Calculated properties

1. scandium nickel iodide Sc<sub>7</sub>NiI<sub>12</sub> (space group R-3), neutral I vacancy (V<sub>I</sub>) (site 1 of 2), 40-atom supercell: GGA-PBEsol (remark: doubtful: the moment doesn't fit the electron count, so bands are partly filled on this k-mesh) M<sub>tot</sub> per cell 1.243 Bohr magnetons, max. atomic spin moment m<sub>s</sub> 0.304 Bohr magnetons